Simulation summary

optB88-vdW gives Sc3Hf2ZrIr6 [Cmmm] (remark: doubtful: it includes the strain energy of another functional's geometry) an energy of formation of -1.04 eV/atom.
SevenNet-0 (machine-learned potential) predicts that A15 Ta3Sn has an energy of formation of -0.09 eV/atom.
GGA-PBEsol gives FeMn3Co2Pt4 intermetallic [#38] (remark: not the ground state) an energy of formation of -0.01 eV/atom.
r²SCAN gives Ba2Ge2As3P [#5] an energy of formation of -0.72 eV/atom.